Ta2AgLiO6 (R32) / r²SCAN (remark: doubtful: the cell and its end members may not have kept one structure) / ΔE_mix vs. R-3c AgTaO3 and R-3c LiTaO3 26.61 meV/atom